Q: What does r²SCAN+rVV10 give for the etch step Cl(g) → Cl (on its neighbour Si), with the surface's Ge-Si parted (the first reaction of Cl• near the Ge-Si dimer bond of (*Si)2(*SiCl)GeCl) on Cl-terminated Si0.5Ge0.5(100)-(2×1) surface with one Cl per dimer atom (near the site: one Si atom starts bonded to Cl at 2.04, Ge at 2.38, Ge at 2.39, Ge at 2.46 Å, 1.22 nm² cell) (remark: a structure isn't fully relaxed; its electronic state is in doubt; one random arrangement of the alloy; without the halogen atom's spin-orbit coupling)?
A: The zero-point correction to the reaction energy (from the separated reactants to the product) is 0.02 eV.

Q: What does r²SCAN+rVV10 give for the etch step (*Si)2SiF2 + Br(g) → (*Si)SiBrF2 + *Si• (Br• breaking the Si-Si back bond; once the site has reacted with 1 F2) on Si(111) with one F on each top Si atom (1.15 nm² supercell) (remark: an adsorbed atom starts beneath the surface; the path was followed in a higher electronic state; without the halogen atom's spin-orbit coupling)?
A: The zero-point correction to the reaction energy (from the separated reactants to the product) is 0.01 eV.